Formula  Symmetry  Functional  Result
L21 Co₂FeAl  -  the RPA on formation and cohesion (on r²SCAN's orbitals)  RPA cohesive energy 4.27 eV/atom
Pr₃Ta₂N₆  I4/mmm  r2SCAN  bulk modulus B0 178 GPa